rMS-RPBEl run on hexagonal RhCaAs (P-6m2, no. 187) finished: energy of formation = -0.80 eV per atom